Computed values

LaTiTaO6 (P312); PBE; net magnetization 0.0 Bohr magnetons per atom
PbHgF4 (P4/mmm); r²SCAN; net magnetization 0.0 Bohr magnetons per atom
Ca2Co2GeC (Immm); r²SCAN; net magnetization 0.0 Bohr magnetons per atom
Rb3LaBr6 (R3); r²SCAN0; net magnetization 0.0 Bohr magnetons per atom
α-iron(II) sulfate; r²SCAN+U; net magnetization 0.0 Bohr magnetons per atom
BaLa2ZnO5 (I4/mcm); PBE; net magnetization 0.0 Bohr magnetons per atom
CdFeOCl3 (P2/m); r²SCAN+U; net magnetization 0.0 Bohr magnetons per atom
Rb4Na2Pd3H6 (C2/m); r²SCAN; net magnetization 0.0 Bohr magnetons per atom
RbLiS (P4/nmm); PBE; net magnetization 0.0 Bohr magnetons per atom
α-quartz silica (P3_221); r²SCAN; net magnetization 0.0 Bohr magnetons per atom
NbVF6 (P-1); r²SCAN; net magnetization 0.5 Bohr magnetons per atom
RbTlPb2F6 (P4mm); HSEsol; net magnetization 0.0 Bohr magnetons per atom
Cs3Mn4Fe2Sb6 (C2/m); r²SCAN (remark: the magnetic order is undecided); net magnetization 0.6 Bohr magnetons per atom
CsGeIBr2 (P4bm); r²SCAN+rVV10; net magnetization 0.0 Bohr magnetons per atom
ScRhPt2 (P4/mmm); r²SCAN; net magnetization 0.0 Bohr magnetons per atom
cobalt oxyhydroxide (P2_12_12_1); r²SCAN+rVV10; net magnetization 0.0 Bohr magnetons per atom
Tl4Ge3Te8 (C2); r²SCAN+rVV10; net magnetization 0.0 Bohr magnetons per atom
Li5Y3Al2Si4 (Immm); PBE; net magnetization 0.0 Bohr magnetons per atom
ScPtSn (P-62m); PBE; net magnetization 0.0 Bohr magnetons per atom
KCu2(SO4)2(OH)·H2O (Cm); r²SCAN+rVV10; net magnetization 0.0 Bohr magnetons per atom
lanthanum titanium oxynitride (P-3m1); r²SCAN; net magnetization 0.0 Bohr magnetons per atom
calcium bromide chloride (P2_1/c); PBE; net magnetization 0.0 Bohr magnetons per atom
InGeTe3 (R-3); r²SCAN+rVV10; net magnetization 0.0 Bohr magnetons per atom
VCl3 (C2/c); r²SCAN+U+rVV10; net magnetization 0.0 Bohr magnetons per atom
IrSiAs (Pmn21); r²SCAN; net magnetization 0.0 Bohr magnetons per atom
Hf3Tl (R3m); r²SCAN; net magnetization 0.0 Bohr magnetons per atom
USb (Pm-3m); r²SCAN; net magnetization 1.5 Bohr magnetons per atom
AuIn2 (P2_1/c); PBE; net magnetization 0.0 Bohr magnetons per atom
CuTaS3 (Cmcm); rev-vdW-DF2; net magnetization 0.0 Bohr magnetons per atom
S3I (C2/m); r²SCAN+D4; net magnetization 0.0 Bohr magnetons per atom
gallaborane (P2_1); r²SCAN+D4; net magnetization 0.0 Bohr magnetons per atom
LiY3Zn2Bi4 (P6_3/mmc); r²SCAN; net magnetization 0.0 Bohr magnetons per atom